Computed values

At the r2SCAN level, Hf on Ir's site at the coherent twin boundary on (111) in Ir in Fm-3m (remark: not checked against measurements; the reference site may not be converged) shows a segregation energy at the site closest to the fault plane (negative = bound) of -0.100 eV and a ΔE_seg (most favorable site near the fault, negative = segregation favored) of -0.191 eV.
According to PBEsol on r2SCAN geometries, Te_N at the (11-20) prismatic stacking fault in hexagonal GaN in #186 (with a shift of 1/2[1-101], charge +1) (remark: not checked against measurements) has a segregation energy at the site closest to the fault plane (negative = bound) of -0.897 eV.
According to RPBE on r2SCAN geometries, vanadium on the ruthenium sublattice at the γus configuration for (10-10) slip by 1/3[-12-10] in hexagonal Ru in #194 (remark: not checked against measurements; the reference site may not be converged) has a segregation energy at the site closest to the fault plane (negative = bound) of -0.128 eV and a ΔE_seg (most favorable site near the fault, negative = segregation favored) of -0.235 eV.
At the r2SCAN level, interstitial O at the extrinsic stacking fault on (111) in Cu in Fm-3m (remark: not checked against measurements) shows a minimum segregation energy over the fault sites (E_seg < 0 when bound) of -0.174 eV.
According to PBEsol on r2SCAN geometries, O on Si's site at the coherent twin boundary on (111) in SiC in F-43m (a rotation twin, charge 0) (remark: not checked against measurements; the reference site may not be converged) has a segregation energy at the site closest to the fault plane (negative = bound) of 0.005 eV.
According to HSE06 on r2SCAN geometries, N replacing Sb at the coherent twin interface with (111) twin plane in cubic GaSb in #216 (a rotation twin, charge 0) (remark: not checked against measurements) has a segregation energy at the site closest to the fault plane (negative = bound) of 0.007 eV and a ΔE_seg (most favorable site near the fault, negative = segregation favored) of -0.002 eV.
According to RPBE on r2SCAN geometries, B interstitial at the (0001) I2 stacking fault in hexagonal Zr in #194 (remark: not checked against measurements) has a minimum segregation energy over the fault sites (E_seg < 0 when bound) of -0.200 eV.
At the HSE06 on r2SCAN geometries (VASP) level, S_P at the (111) intrinsic stacking fault in cubic AlP in #216 (charge +1) (remark: not checked against measurements; uncertain by about 0.005 eV from the potential step across the fault) shows a dopant segregation energy at the site closest to the fault plane, taken from the side of the polar fault with the lower dopant energy, negative values meaning segregation is favored of 0.045 eV and a dopant segregation energy at the most favorable site near the fault, taken from the side of the polar fault with the lower dopant energy, negative values meaning segregation is favored of -0.001 eV.
At the r2SCAN level, Be solute atom at an In lattice site near the I1 SF on (0001) of hexagonal InN in #186 (charge -1) (remark: not checked against measurements) shows a dopant segregation energy at the site closest to the fault plane, taken from the side of the polar fault with the lower dopant energy, negative values meaning segregation is favored of 0.109 eV and a dopant segregation energy at the most favorable site near the fault, taken from the side of the polar fault with the lower dopant energy, negative values meaning segregation is favored of 0.002 eV.
At the BEEF-vdW on rescaled rev-vdW-DF2 geometries level, O-substituted CoSi2(111) (Si-terminated, one Si → O, site depth 1.5 Å) (remark: the same calculation in rev-vdW-DF2 missed its lab check on pure metals; the thin clean slab is slightly more stable with its upper planes slid; metastable, as the impurity lies over 1 eV lower away from the site; reference state: in this small cell a structure with slid planes lies lower) shows an E_seg (vs. equivalent site 6.1 Å deep, negative when this site is preferred) of 0.83 eV.
At the PBEsol on r2SCAN geometries level, Bi on Mo's site at the top of the slip by 1/2[1-11] on (110) in Mo in Im-3m (remark: not checked against measurements; the reference site may not be converged) shows a segregation energy at the site closest to the fault plane (negative = bound) of -1.049 eV.
According to PBEsol on rescaled r2SCAN geometries (VASP), He_i at a (110) anti-phase boundary (APB) in cubic AsGa in #216 (after sliding sideways from the ideal structure, charge 0) (remark: not checked against measurements) has a minimum segregation energy over the fault sites (E_seg < 0 when bound) of 0.006 eV and a ΔE_seg (most favorable site near the fault, negative = segregation favored) of -0.016 eV.
According to r2SCAN, substitutional Se on the Nb site at the maximum of the generalized stacking fault energy (GSFE) curve for 1/2[1-11] slip on the (110) plane in cubic Nb in #229 (remark: not checked against measurements) has a segregation energy at the site closest to the fault plane (negative = bound) of -0.436 eV and a Δγ per 1% of sites (dilute random solution estimate) of -6.3 mJ/m².
At the HSE06 on r2SCAN geometries (VASP) level, In_Ge at the (111) extrinsic stacking fault in cubic Ge in #227 (charge -1) (remark: not checked against measurements) shows a segregation energy at the site closest to the fault plane (negative = bound) of 0.006 eV and a ΔE_seg (most favorable site near the fault, negative = segregation favored) of -0.025 eV.
At the HSE06 on r2SCAN geometries level, Mn_Al at the (11-20) prismatic stacking fault in hexagonal AlN in #186 (with a shift of 1/2[1-101], charge -1) (remark: not checked against measurements) shows a segregation energy at the site closest to the fault plane (negative = bound) of -0.314 eV.
According to rev-vdW-DF2, Si-terminated IrSi(011) with one Ir atom replaced by Si at a depth of 0.8 Å (axes b < a < c) (remark: this method missed its lab check on pure metals; metastable, as the impurity lies lower away from the site; reference state: a whole plane shifted sideways, so it may depend on the slab's size) has an E_seg (vs. equivalent site 3.5 Å deep, negative when this site is preferred) of -0.46 eV.
At the r2SCAN level, molybdenum on an aluminum site at an antiphase domain boundary lying on (110) in cubic AlRu in #221 (with a shift of 1/2[1-11], after sliding sideways from the ideal structure) (remark: not checked against measurements) shows a segregation energy at the site closest to the fault plane (negative = bound) of 0.130 eV and a ΔE_seg (most favorable site near the fault, negative = segregation favored) of 0.021 eV.
At the RPBE on r2SCAN geometries level, W on Sc's site at the superlattice intrinsic stacking fault on (111) in Al3Sc in Pm-3m (with a shift of 1/3[-1-12]) (remark: not checked against measurements; the reference site may not be converged) shows a segregation energy at the site closest to the fault plane (negative = bound) of -0.182 eV and a ΔE_seg (most favorable site near the fault, negative = segregation favored) of -0.182 eV.
At the HSE06 on r2SCAN geometries (VASP) level, Cu occupying an interstitial site at a (111) extrinsic fault in cubic Si in #227 (charge +1) (remark: not checked against measurements; the reference site may not be converged) shows a segregation energy at the most favorable site in or next to the fault (negative if bound) of -0.040 eV.
At the BEEF-vdW on rescaled rev-vdW-DF2 geometries level, Cl substituting for one Si atom at a depth of 2.1 Å in Sc-terminated ScSi(010) (axes c < a < b) (remark: the same calculation in rev-vdW-DF2 missed its lab check on pure metals; run without spin, though it may be magnetic; reference state: run without spin, though it may be magnetic) shows an E_seg (vs. equivalent site 5.4 Å deep, negative when this site is preferred) of -0.30 eV.
At the r2SCAN level, substitutional Li on the Pt site at the maximum of the generalized stacking fault energy (GSFE) curve for 1/6[11-2] slip on the (111) plane in cubic Pt in #225 (remark: not checked against measurements) shows a segregation energy at the site closest to the fault plane (negative = bound) of 0.073 eV, a ΔE_seg (most favorable site near the fault, negative = segregation favored) of -0.044 eV and a Δγ per 1% of sites (dilute random solution estimate) of -4.1 mJ/m².
At the r2SCAN level, Ni replacing Ag at the coherent twin interface with (111) twin plane in cubic Ag in #225 (remark: not checked against measurements) shows a segregation energy at the site closest to the fault plane (negative = bound) of 0.020 eV and a ΔE_seg (most favorable site near the fault, negative = segregation favored) of 0.011 eV.
At the RPBE on r2SCAN geometries level, substitutional Be on the W site at the maximum of the generalized stacking fault energy (GSFE) curve for 1/2[1-11] slip on the (110) plane in cubic W in #229 (remark: not checked against measurements; the reference site may not be converged) shows a segregation energy at the site closest to the fault plane (negative = bound) of -0.645 eV.
At the r2SCAN level, V on Rh's site at the top of the slip by 1/6[11-2] on (111) in Rh in Fm-3m (remark: not checked against measurements) shows a segregation energy at the site closest to the fault plane (negative = bound) of 0.075 eV, a ΔE_seg (most favorable site near the fault, negative = segregation favored) of -0.130 eV and a Δγ per 1% of sites (dilute random solution estimate) of -2.7 mJ/m².
At the r2SCAN level, substitutional Si on the Au site at the maximum of the generalized stacking fault energy (GSFE) curve for 1/6[11-2] slip on the (111) plane in cubic Au in #225 (remark: not checked against measurements) shows a segregation energy at the site closest to the fault plane (negative = bound) of -0.091 eV and a Δγ per 1% of sites (dilute random solution estimate) of -5.6 mJ/m².
According to r2SCAN, Fe replacing B at the coherent twin interface with (111) twin plane in cubic BN in #216 (a rotation twin, charge 0) (remark: not checked against measurements; the reference site may not be converged; the guest's magnetic state differs between sites) has a segregation energy at the site closest to the fault plane (negative = bound) of -0.287 eV, a ΔE_seg (most favorable site near the fault, negative = segregation favored) of -0.354 eV and a Δγ per 1% of sites (dilute random solution estimate) of -18.7 mJ/m².
At the r2SCAN (VASP) level, interstitial He atom at an intrinsic stacking fault (ISF) on (111) in cubic Al in #225 (remark: not checked against measurements) shows a minimum segregation energy over the fault sites (E_seg < 0 when bound) of -0.295 eV.
According to PBEsol on r2SCAN geometries, V_Ti at the (001) stacking fault (SF) in orthorhombic Si2Ti in #70 (with a shift of 1/4[110], axes b < a < c) (remark: not checked against measurements) has a segregation energy at the site closest to the fault plane (negative = bound) of 0.012 eV and a ΔE_seg (most favorable site near the fault, negative = segregation favored) of -0.058 eV.
At the r2SCAN (VASP) level, Ti_In at the (111) intrinsic stacking fault in cubic InP in #216 (charge +1) (remark: not checked against measurements; uncertain by about 0.005 eV from the potential step across the fault) shows a dopant segregation energy at the site closest to the fault plane, taken from the side of the polar fault with the lower dopant energy, negative values meaning segregation is favored of -0.027 eV.
At the BEEF-vdW on rescaled rev-vdW-DF2 geometries level, a single Ru-for-Si substitution 3.1 Å beneath the terminating Ni layer of δ-Ni2Si(100) (axes b < a < c) (remark: the same calculation in rev-vdW-DF2 missed its lab check on pure metals; a whole plane shifted sideways, so it may depend on the slab's size; reference state: metastable, as a structure with a displaced host atom lies lower) shows an E_seg (vs. equivalent site 3.5 Å deep, negative when this site is preferred) of -0.20 eV.
According to HSE06 on r2SCAN geometries, interstitial Li at the intrinsic stacking fault on (111) in AlAs in F-43m (charge +1) (remark: not checked against measurements) has a minimum segregation energy over sites in the planar fault, for the side of the polar fault on which the defect has the lower energy, negative if bound to the fault of 0.067 eV and a dopant segregation energy at the most favorable site near the fault, taken from the side of the polar fault with the lower dopant energy, negative values meaning segregation is favored of -0.004 eV.
According to r2SCAN, Be on Cd's site at the coherent twin boundary on (111) in CdTe in F-43m (a rotation twin, charge 0) (remark: not checked against measurements) has a segregation energy at the site closest to the fault plane (negative = bound) of 0.020 eV, a ΔE_seg (most favorable site near the fault, negative = segregation favored) of -0.002 eV and a Δγ per 1% of sites (dilute random solution estimate) of 0.1 mJ/m².